First-principles data

crystal, space group, system, functional, remark, result
Be2Sn2AsP3, C2, electrons, r2SCAN+SOC, "The undoped crystal's own electrons and holes change the coefficient by 10 μV/K or more up to 10¹⁸ per cm³ at 900 K, and the second set's often at heavier doping and lower temperature too. Those values hang on the gap, and on giving electrons and holes the same relaxation time. r2SCAN usually makes a gap too narrow. HSE06 gives these bands a gap of 1.44 eV", Seebeck coefficient at 300 K (doping 1e+18 per cm³) -456 μV/K; Seebeck coefficient at 300 K (doping 1e+19 per cm³) -262 μV/K; Seebeck coefficient at 300 K (doping 1e+20 per cm³) -97 μV/K; Seebeck coefficient at 300 K (doping 1e+21 per cm³) -39 μV/K
InGeSbO6, P42nm, calculated at 600 K, r²SCAN, -, lattice thermal conductivity 8.7 W/(m K); isotopically pure lattice thermal conductivity 8.7 W/(m K); lattice thermal conductivity in 100 nm grains 6.3 W/(m K); lattice thermal diffusivity 2.6 mm²/s; isochoric heat capacity 3.38 MJ/(m³ K); heat capacity weighted anharmonic linewidth percent of frequency 2.6
zinc silicon nitride (ZnSiN2), I-42d, -, r²SCAN, -, highest mode slope 5.1 cm-1/GPa; highest mode Gruneisen parameter 1.24; least Gruneisen parameter of modes from 50 cm-1 0.54; bulk modulus 217 GPa
PdSeO3, P21/m, -, r2SCAN+rVV10, -, vibrational free energy (50 K) 68 meV/atom; vibrational free energy (100 K) 66 meV/atom; vibrational free energy (200 K) 55 meV/atom; vibrational free energy (298 K) 38 meV/atom; vibrational free energy (600 K) -53 meV/atom; vibrational free energy (1000 K) -227 meV/atom